compound & case & theory & remark & result \\
\hline
the reaction Ir(C2H4)(Cp)* → Ir(Cp)* + C2H4* on Ir(111) & - & r²SCAN+rVV10//rev-vdW-DF2 & this method puts whole depositions too far uphill & reaction energy for separately adsorbed reactants and products -0.25 eV \\
O-precovered Ru(0001) (θ = 0.25 ML, hcp hollows, 2×2 structure) & reaction MoO2Cl2 → MoO2Cl* + Cl*, 1.01 nm² surface unit cell & rev-vdW-DF2//r²SCAN+rVV10 & not checked against measurements & annealed-surface reaction energy, separated reactants to adsorbed products -2.60 eV \\
amorphous HfO2 with 6.7×10¹⁴ OH/cm² & reaction [C6H13S]* + HfCl4 → Cl* + [C6H13S]HfCl3 at a full inhibitor layer of hexanethiol (bound by HexSH + OH* → C6H13S* + H2O; 4.2 per nm²), less one molecule per cell,, 1.19 nm² surface unit cell & rev-vdW-DF2//r²SCAN+rVV10 & not checked against measurements; in the adsorbed product the ligand only bridges to the surface; one patch of a glass that a learned potential made & adsorbed-product state energy with respect to the isolated reactants -0.90 eV \\
reaction Ta(cyclo[CCHCHCHCH])* → Ta* + cyclo[CCHCHCHCH]* on N-terminated ε-TaN(10-11) & - & RPBE//rev-vdW-DF2 & this method puts whole depositions too far uphill & reaction energy for separately adsorbed reactants and products 1.26 eV \\
cleavage of adsorbed CH3NC(CH3)(O)NCH3 into a surface-bound N,N'-dimethylacetamidinate ligand and one oxygen adatom on Rh(111) & Me-amd: N,N'-dimethylacetamidinate & rev-vdW-DF2 & not checked against measurements & reaction energy for separately adsorbed reactants and products -0.98 eV \\
the reaction WCl2* → WCl* + Cl* on W(110) & - & r²SCAN+rVV10//rev-vdW-DF2 & this method puts whole depositions too far uphill & reaction energy for separately adsorbed reactants and products -0.05 eV \\
Ir(CH2CHCH2)2(CH2CCH2)(ads) → Ir(CH2CHCH2)2(ads) + CH2CCH2(ads) on IrSi(011) with Si termination, axes b < a < c & - & RPBE//rev-vdW-DF2 & this method puts whole depositions too far uphill & reaction energy for separately adsorbed reactants and products -0.11 eV \\
bond-breaking step that turns adsorbed ScHI2 into adsorbed ScI2 plus hydrogen adatom on Al/Sc-terminated Al3Sc(111) & - & RPBE//rev-vdW-DF2 & this method puts whole depositions too far uphill & reaction energy for separately adsorbed reactants and products -0.12 eV \\
dissociation of adsorbed AlBrI into adsorbed AlI and an adsorbed Br atom on Al-terminated γ-TiAl(110) & - & rev-vdW-DF2 & this method puts whole depositions too far uphill & reaction energy for separately adsorbed reactants and products 0.22 eV \\
the reaction CH2OH* → CHOH* + H* on Ni(111) & - & rev-vdW-DF2 & not checked against measurements & reaction energy for separately adsorbed reactants and products -0.32 eV \\
Re(0001) with its terrace covered by 1.0 Cl per nm² & etch step *ReCl3 + *Cl → ReCl4(g) (the Re is an adatom, and takes Cl from the terrace), surface unit cell of 1.05 nm² & RPBE//r²SCAN+rVV10 & not checked against measurements & ΔE_rxn before desorption of the products 0.68 eV \\
clean (111) surface of copper & reaction CoCp2 → CoC5H5* + C5H5* (CoCp2 = bis(cyclopentadienyl)cobalt), 0.88 nm² surface unit cell & rev-vdW-DF2//r²SCAN+rVV10 & not checked against measurements & annealed-surface reaction energy, separated reactants to adsorbed products -1.06 eV \\
decomposition of the HI adsorbate to H and I adatoms on mixed Ni/Si-terminated NiSi(111) & - & r²SCAN+rVV10//rev-vdW-DF2 & not checked against measurements & reaction energy for separately adsorbed reactants and products -2.15 eV \\
amorphous MoO3 slab with a surface OH density of 4.1 per nm², modeling the native oxide on molybdenum & reaction O-H* + Hf(NMe2)4 → O-Hf(NMe2)3* + HNMe2 (Hf(NMe2)4 = tetrakis(dimethylamido)hafnium) at a full inhibitor layer of ethanol (bound by EtOH + OH* → C2H5O* + H2O; 3.4 per nm²), less one molecule per cell,, 1.46 nm² surface unit cell & optB88-vdW//r²SCAN+rVV10 & not checked against measurements; may be too low, as electrons probably enter the slab's coarsely sampled conduction band; one patch of a glass that a learned potential made & adsorbed-product state energy with respect to the isolated reactants -3.22 eV; energy of the separated products relative to the separated reactants -2.07 eV \\
TiO2(110) (rutile, chlorinated, terminal Cl: 2.6 nm⁻², bridging Cl: 2.6 nm⁻²) & etch step *TiCl2 + HCl(g) → *TiCl2-Cl + H (on 1 O) (HCl splitting its H-Cl bond), site with one Ti having initial d(Ti–O) = 1.83, 1.84, 1.96, 2.01 Å and d(Ti–Cl) = 2.47, 2.50 Å, cell area 1.15 nm² & RPBE//r²SCAN+rVV10 & not checked against measurements; includes the strain of a crowded layer; other bonds change too; sensitive to the slab's thickness; the product isn't quite the equation's & reaction energy from the separated reactants to the product 0.76 eV \\
reaction Ru(chd)(CO)3* → Ru(chd)(CO)2* + CO* on Al-terminated RuAl(100) & chd: 1,3-cyclohexadiene & rev-vdW-DF2 & this method puts whole depositions too far uphill; an adsorbed state has a lower form, perhaps behind a barrier & reaction energy for separately adsorbed reactants and products -1.32 eV \\
amorphous SiO2 with 4.1×10¹⁴ OH/cm² & reaction MoOF4 → MoOF3* + F* at a full inhibitor layer of bis(dimethylamino)dimethylsilane (bound by SiMe2(NMe2)2 + H* → SiC4H12N* + C2H7N; 2.1 per nm²), 1.45 nm² surface unit cell & r²SCAN+rVV10 & not checked against measurements; a product has no bond to the surface, and might desorb; one patch of a glass that a learned potential made; the slab has a lower form & adsorbed-product state energy with respect to the isolated reactants -0.73 eV \\
step Al(CH3)2ClI* + Cu* → Al(CH3)ClI* + Cu(CH3)* on the Al-terminated (001) facet of the θ phase of CuAl2 & - & RPBE//rev-vdW-DF2 & this method puts whole depositions too far uphill; the surface itself rearranges & reaction energy for separately adsorbed reactants and products -0.25 eV \\
the reaction SiBrCH3* → SiCH3* + Br* on Si-terminated Mo3Si(110) & - & optB88-vdW//rev-vdW-DF2 & not checked against measurements & reaction energy for separately adsorbed reactants and products -0.03 eV \\
conversion of adsorbed MoO(NH3) to adsorbed Mo(NH2)(OH) on Mo/N-terminated β-Mo2N(001) & - & optB88-vdW//rev-vdW-DF2 & this method puts whole depositions too far uphill; the program warned about an electronic state & reaction energy for separately adsorbed reactants and products -0.47 eV \\
a-Si3N4 with 4.3 NH2/nm² and 4.3 NH/nm² & reaction Mo(CO)6 → MoC6O6(NH2)* (in which the surface's Si-N bond parts, with what it took from the surface in brackets) at a full inhibitor layer of methanesulfonic acid (bound by MeSO3H + NH2* → CH3SO3* + NH3; 3.4 per nm²), 1.16 nm² surface unit cell & r²SCAN+rVV10 & not checked against measurements; its edge-sharing tetrahedra may be unusually reactive; one patch of a glass that a learned potential made; the slab has a lower form & adsorbed-product state energy with respect to the isolated reactants 0.19 eV \\
organosilicate glass (SiCOH) with CH3/Si = 2/3 (Si27C18O45H54 model) & reaction Si-CH3 + CH3OH → Si-OCH3 + CH4 of one molecule with one Si-CH3 bond, at one 1.84 Å bond picked for a low transition state and for a low product, with the attacked Si bonded to 3 O and 1 C, and the leaving C to 3 H and 1 Si at angles of 109°, 112° and 112° to the bond & r²SCAN on r²SCAN+rVV10 geometries & the same calculation in r2SCAN+rVV10 missed its lab check on reaction energies; the glass is a bond-switching model & energy change on reaction (starting from the free gas and the empty glass, by-product lost to the gas phase, negative if energetically favoured) -1.34 eV \\
Co(0001) with its terrace covered by 4.8 Br per nm² & etch step *CoBr + *Br → CoBr2(g) (the Co is an adatom, and takes Br from the terrace), surface unit cell of 0.84 nm² & r²SCAN+rVV10 & not checked against measurements & reaction energy to the most stable adsorbed product state found -0.17 eV \\
GaAs(110), with one OH on each top Ga and one H on each top As & etch step *Ga + *AsH2 + HCl(g) → *Ga-Cl + AsH3(g) (HCl turning AsH2 into AsH3; once the site has reacted with 1 HCl), surface unit cell of 1.35 nm² & rev-vdW-DF2//r²SCAN+rVV10 & not checked against measurements; a surface atom is also pulled from its site; the surface is metastable, as it has a lower form & net reaction energy including product desorption, relative to the separated reactants -0.08 eV; energy of the adsorbed products relative to the separated reactants, before desorption 0.00 eV \\